Computed values

Formula & System & Functional & Remark & Nearest-neighbour W–Si spacing (minimum) [Å] & Nearest-neighbour W–Ni spacing (minimum) [Å] & Bader charge on the tungsten solute [e] & Solute-induced expansion normal to the boundary (relative to the clean boundary) [Å] \\
\hline
W on the Ni site at the (101) twin boundary in MnP-type NiSi & boundary loaded with 1.98 solute atoms per nm² & r²SCAN & a lower structure may exist & 2.47 & 2.62 & 0.24 & -0.01 \\